{"formula": "HfMoN2", "sg": "Pnnm", "case": "(100)-oriented surface, 10.1-Å-thick slab", "xc": "DFT (LDA)", "remark": "doubtful: it includes the strain energy of another functional's geometry", "surface energy γ [J/m²]": 2.63}
{"formula": "IrGe", "sg": "Pnma", "case": "(001)-oriented surface, 9.4-Å-thick slab", "xc": "r2SCAN+rVV10", "remark": "doubtful: it includes the strain energy of another functional's geometry", "surface energy γ [J/m²]": 1.93}
{"formula": "CsNiCl3", "sg": "P63/mmc", "case": "(11-20)-oriented surface, 7.1-Å-thick slab", "xc": "MACE-MPA-0+D3(BJ) (machine-learned potential)", "surface energy γ [J/m²]": 0.33}
{"formula": "arsenopyrite (FeAsS)", "case": "(001)-oriented surface, 7.9-Å-thick slab", "xc": "DFT (PBE)", "remark": "doubtful: it includes the strain energy of another functional's geometry", "surface energy γ [J/m²]": 1.30}
{"formula": "MgZn2Te3", "sg": "P3m1", "case": "(11-20) surface, 6.7 Å film", "xc": "SevenNet-0 (machine-learned potential)", "surface energy γ [J/m²]": 0.27}
{"formula": "L21 VMn2Al", "case": "(110)-oriented surface, 8.2-Å-thick slab", "xc": "DFT (LDA)", "remark": "doubtful: it includes the strain energy of another functional's geometry", "surface energy γ [J/m²]": 3.07}
{"formula": "Pt", "case": "(111)-oriented surface, 11.4-Å-thick slab", "xc": "DFT (PBE)", "remark": "doubtful: it includes the strain energy of another functional's geometry", "surface energy γ [J/m²]": 1.45, "experiment": "Pt (Fm-3m): mean surface energy = 2.28 J/m² (solid at melting point)"}
{"formula": "RuCoGa2", "sg": "P4/mmm", "case": "(110)-oriented surface, 8.2-Å-thick slab", "xc": "DFT (r2SCAN)", "remark": "doubtful: it includes the strain energy of another functional's geometry", "surface energy γ [J/m²]": 1.76}
{"formula": "scheelite-type HfSiO4", "sg": "I41/a", "case": "(001)-oriented surface, 10.5-Å-thick slab", "xc": "RPBE", "remark": "doubtful: it includes the strain energy of another functional's geometry", "surface energy γ [J/m²]": 0.78}
{"formula": "Ti2SnN3Br", "sg": "P4/mmm", "case": "(110)-oriented surface, 8.6-Å-thick slab", "xc": "PET-OMat-S (machine-learned potential)", "surface energy γ [J/m²]": -0.31}
{"formula": "ZnIn2", "sg": "I4/mcm", "case": "(101)-oriented surface, 6.3-Å-thick slab", "xc": "DFT (PBEsol)", "surface energy γ [J/m²]": 0.59}
{"formula": "K2S", "sg": "Fm-3m", "case": "(111) surface, 4.2 Å film", "xc": "MACE-MPA-0 (machine-learned potential)", "surface energy γ [J/m²]": 0.19}